DFT results

According to DD-PBE0 on HSE06 geometries, a vacancy of O in rutile SnO2 (space group P42/mnm) (charge +1, spin 1/2, about C2v symmetry, nucleus: Sn with 6 O at 2.05 to 2.08 Å, 3.78 Å from the atom with the most spin, mean of 2 alike) (remark: the isotropic part lacks core polarization) has an isotropic ¹¹⁹Sn hyperfine coupling a of -173 MHz and an axial ¹¹⁹Sn hyperfine coupling b (A∥ = a + 2b) of -0.16 MHz.